First-principles data

## Mg3Pd2Au2 (C2/m, #12), Au-197 Moessbauer spectrometry
r2SCAN results
quadrupole splitting (QS) at the Au site: 1.41 mm/s
gold electric field gradient (Vzz): 12.7 ×10²¹ V/m²
gold electric field gradient (EFG) asymmetry parameter: 0.50

## Ba2Ag6AuZn (C2/m, #12), Au-197 Moessbauer spectrometry
r2SCAN results
quadrupole splitting (QS) at the Au site: -3.14 mm/s
gold electric field gradient (Vzz): -29.4 ×10²¹ V/m²
gold electric field gradient (EFG) asymmetry parameter: 0.23

## Zr2AuO (Cmcm, #63), Au-197 Moessbauer spectrometry
r2SCAN results
quadrupole splitting (QS) at the Au site: 3.44 mm/s
gold electric field gradient (Vzz): 32.2 ×10²¹ V/m²
gold electric field gradient (EFG) asymmetry parameter: 0.19

## Sr2Ni3IrGe4 (P-4m2, #115), Ir-193 Moessbauer spectrometry
r2SCAN results
quadrupole splitting (QS) at the Ir site: -0.10 mm/s
iridium electric field gradient (Vzz): -0.63 ×10²¹ V/m²
iridium electric field gradient (EFG) asymmetry parameter: 0.00

## BaIrCuZn (R3m), 193Ir Mössbauer spectrum
r2SCAN results
quadrupole splitting (QS) at the Ir site: 3.83 mm/s
iridium electric field gradient (Vzz): 24.8 ×10²¹ V/m²
iridium electric field gradient (EFG) asymmetry parameter: 0.00

## FeNi2Au (I4/mmm, #139), Au-197 Moessbauer spectrometry
r2SCAN results
quadrupole splitting (QS) at the Au site: -0.41 mm/s
gold electric field gradient (Vzz): -3.82 ×10²¹ V/m²
gold electric field gradient (EFG) asymmetry parameter: 0.00

## Mg2PtAu4 (I4/mmm, #139), Au-197 Moessbauer spectrometry
r2SCAN results
quadrupole splitting (QS) at the Au site: -3.22 mm/s
gold electric field gradient (Vzz): -27.5 ×10²¹ V/m²
gold electric field gradient (EFG) asymmetry parameter: 0.80

## Cs2CuAuH6 (I4/mmm, #139), Au-197 Moessbauer spectrometry
r2SCAN results
quadrupole splitting (QS) at the Au site: 9.67 mm/s
gold electric field gradient (Vzz): 91.2 ×10²¹ V/m²
gold electric field gradient (EFG) asymmetry parameter: 0.00

## IrSe2F (R3m, #160), Ir-193 Moessbauer spectrometry
r²SCAN+rVV10 results
quadrupole splitting (QS) at the Ir site: 2.80 mm/s
iridium electric field gradient (Vzz): 18.1 ×10²¹ V/m²
iridium electric field gradient (EFG) asymmetry parameter: 0.00

## CaAu2 (P63/mmc), 197Au Mössbauer spectrum
r2SCAN results
quadrupole splitting (QS) at the Au site: 2.01 mm/s
gold electric field gradient (Vzz): 18.9 ×10²¹ V/m²
gold electric field gradient (EFG) asymmetry parameter: 0.00

## Sc2IrCu (P4/mmm, #123), Ir-193 Moessbauer spectrometry
r2SCAN results
quadrupole splitting (QS) at the Ir site: 0.48 mm/s
iridium electric field gradient (Vzz): 3.14 ×10²¹ V/m²
iridium electric field gradient (EFG) asymmetry parameter: 0.00

## Sr2AgAu2 (Immm, #71), Au-197 Moessbauer spectrometry
r2SCAN results
quadrupole splitting (QS) at the Au site: 2.62 mm/s
gold electric field gradient (Vzz): 24.3 ×10²¹ V/m²
gold electric field gradient (EFG) asymmetry parameter: 0.35

## AuSn6Se3S2 (C2/m, #12), Au-197 Moessbauer spectrometry
r²SCAN+rVV10 results
quadrupole splitting (QS) at the Au site: 0.35 mm/s
gold electric field gradient (Vzz): 3.30 ×10²¹ V/m²
gold electric field gradient (EFG) asymmetry parameter: 0.14

## IrGe13Si17P (Pm, #6), Ir-193 Moessbauer spectrometry
r2SCAN results
quadrupole splitting (QS) at the Ir site: -5.88 mm/s
iridium electric field gradient (Vzz): -33.7 ×10²¹ V/m²
iridium electric field gradient (EFG) asymmetry parameter: 0.92

## Nb6VAu (Cmmm, #65), Au-197 Moessbauer spectrometry
r2SCAN results
quadrupole splitting (QS) at the Au site: -0.89 mm/s
gold electric field gradient (Vzz): -8.39 ×10²¹ V/m²
gold electric field gradient (EFG) asymmetry parameter: 0.11

## SrIrZnGa (R3m), 193Ir Mössbauer spectrum
r2SCAN results
quadrupole splitting (QS) at the Ir site: 3.31 mm/s
iridium electric field gradient (Vzz): 21.5 ×10²¹ V/m²
iridium electric field gradient (EFG) asymmetry parameter: 0.00

## SrIrPdGaSn (P4/nmm, #129), Ir-193 Moessbauer spectrometry
r2SCAN results
quadrupole splitting (QS) at the Ir site: 0.73 mm/s
iridium electric field gradient (Vzz): 4.71 ×10²¹ V/m²
iridium electric field gradient (EFG) asymmetry parameter: 0.00

## SrAu4 (C2/m), 197Au Mössbauer spectrum
r2SCAN results
quadrupole splitting (QS) at the Au site: -1.76 mm/s
gold electric field gradient (Vzz): -15.9 ×10²¹ V/m²
gold electric field gradient (EFG) asymmetry parameter: 0.52

## Cs2LiIrCl6 (P-3m1, #164), Ir-193 Moessbauer spectrometry
r²SCAN+rVV10 results
quadrupole splitting (QS) at the Ir site: 0.08 mm/s
iridium electric field gradient (Vzz): 0.54 ×10²¹ V/m²
iridium electric field gradient (EFG) asymmetry parameter: 0.00

## CaAuAl4 (Cmcm, #63), Au-197 Moessbauer spectrometry
r2SCAN results
quadrupole splitting (QS) at the Au site: 0.52 mm/s
gold electric field gradient (Vzz): 4.38 ×10²¹ V/m²
gold electric field gradient (EFG) asymmetry parameter: 0.91

## Mg8AuSn2 (Immm), 197Au Mössbauer spectrum
r2SCAN results
quadrupole splitting (QS) at the Au site: -1.00 mm/s
gold electric field gradient (Vzz): -9.02 ×10²¹ V/m²
gold electric field gradient (EFG) asymmetry parameter: 0.52

## Ir2Cu3 (R-3m, #166), Ir-193 Moessbauer spectrometry
r2SCAN results
quadrupole splitting (QS) at the Ir site: 1.44 mm/s
iridium electric field gradient (Vzz): 9.33 ×10²¹ V/m²
iridium electric field gradient (EFG) asymmetry parameter: 0.00

## LaMgIrZn2 (Imm2, #44), Ir-193 Moessbauer spectrometry
r2SCAN results
quadrupole splitting (QS) at the Ir site: -4.52 mm/s
iridium electric field gradient (Vzz): -29.1 ×10²¹ V/m²
iridium electric field gradient (EFG) asymmetry parameter: 0.21

## IrGa2Sn (Cmcm, #63), Ir-193 Moessbauer spectrometry
r2SCAN results
quadrupole splitting (QS) at the Ir site: 2.01 mm/s
iridium electric field gradient (Vzz): 11.9 ×10²¹ V/m²
iridium electric field gradient (EFG) asymmetry parameter: 0.78